Simulation summary

1. GeSi3 (P-4m2), point defect Nb_Si, chemically ordered alloy, 2g lattice site, coordination shell of 2 Si and 2 Ge with mean radius 2.38 Å: DFT-HSE06 nearest-neighbor Nb-Si distance (charge state +1) 2.46 Å, off-center displacement of Nb (charge state +1) 0.89 Å, nearest-neighbor Nb-Si distance (charge state 0) 2.47 Å, off-center displacement of Nb (charge state 0) 0.49 Å, nearest-neighbor Nb-Si distance (charge state -1) 2.50 Å, off-center displacement of Nb (charge state -1) 0.02 Å